DFT results

Mo substituted at the Cu position in non-crystalline Cu50Zr50, sample mean, one value per site
functional: RPBE on r2SCAN geometries
remark: not checked against measurements; a learned potential made the glass; some hops differ from the host atom's; only 1 site gave a value; sites were chosen for an easy hop of the host's atom
attractive interaction energy with a neighbouring Cu vacancy (negative if repulsive): 0.19 eV

Si substituted at the Cu position in non-crystalline Cu50Ta50, sample mean, one value per site
functional: r²SCAN
remark: not checked against measurements; a learned potential made the glass; only 2 sites gave a value; sites were chosen for an easy hop of the host's atom
attractive interaction energy with a neighbouring Cu vacancy (negative if repulsive): 0.25 eV
migration barrier into a neighboring Cu vacancy: 0.94 eV

Ag on Cu's site in amorphous Cu50Ta50, mean over sites
functional: RPBE on r2SCAN geometries
remark: not checked against measurements; a learned potential made the glass; only 2 sites gave a value; sites were chosen for an easy hop of the host's atom
attractive interaction energy with a neighbouring Cu vacancy (negative if repulsive): 0.16 eV
migration barrier into a neighboring Cu vacancy: 0.40 eV

Mo substituted at the Cu position in non-crystalline Cu50Ta50, sample mean, one value per site
functional: r²SCAN
remark: not checked against measurements; a learned potential made the glass; some hops differ from the host atom's; only 2 sites gave a value; sites were chosen for an easy hop of the host's atom
attractive interaction energy with a neighbouring Cu vacancy (negative if repulsive): 0.33 eV

Ti substituted at the Cu position in non-crystalline Cu50Ta50, sample mean, one value per site
functional: PBEsol on r2SCAN geometries
remark: not checked against measurements; a learned potential made the glass; some hops differ from the host atom's; only 2 sites gave a value; sites were chosen for an easy hop of the host's atom
attractive interaction energy with a neighbouring Cu vacancy (negative if repulsive): 0.43 eV

Ru substituted at the Cu position in non-crystalline Cu50Ta50, sample mean, one value per site
functional: RPBE on r2SCAN geometries
remark: not checked against measurements; a learned potential made the glass; only 2 sites gave a value; sites were chosen for an easy hop of the host's atom
attractive interaction energy with a neighbouring Cu vacancy (negative if repulsive): 0.02 eV
migration barrier into a neighboring Cu vacancy: 0.68 eV